Compound  System  Functional  Remark  Energy relative to O on the surface [eV]
oxygen interstitial in the subsurface region of Ir(111)  O coverage 5.2 atoms/nm² (3 per cell), most weakly bound atom at its most stable site 2.15–4.3 Å below the surface, the rest staying adsorbed  RPBE on rescaled rev-vdW-DF2 geometries  the same calculation in rev-vdW-DF2 missed its lab check on pure metals  3.83